When Am6S14Si2Zn in P3, No. 143 is calculated with r2SCAN, the spontaneous magnetization is 0.84 T and the spin polarisation P(EF) is 100 %. When MnNbSi in P4/nmm, No. 129 is calculated with r2SCAN, the spontaneous magnetization is 0.60 T and the spin polarisation P(EF) is 11 %. When Li4S8UY3 in R-3m, No. 166 is calculated with r2SCAN, the spontaneous magnetization is 0.11 T and the spin polarisation P(EF) is 96 %. We ran r2SCAN on AuCeIn in P-62m, No. 189 and found that its spontaneous magnetization is 0.18 T and its spin polarisation P(EF) is 11 %. We ran r2SCAN on MnZn5 in P4/mmm, No. 123 and found that its spontaneous magnetization is 0.48 T and its spin polarisation P(EF) is -33 %. We ran r2SCAN on GeMnTa in Pnma, No. 62 and found that its spontaneous magnetization is 0.57 T and its spin polarisation P(EF) is -16 %. We ran r2SCAN on Sc2Cr2Co15 in R-3m and found that its spontaneous magnetization is 1.20 T and its spin polarisation P(EF) is -45 %. We ran r2SCAN on YMn4Ga4Al4 in I4/mmm and found that its spontaneous magnetization is 0.63 T and its spin polarisation P(EF) is -27 %.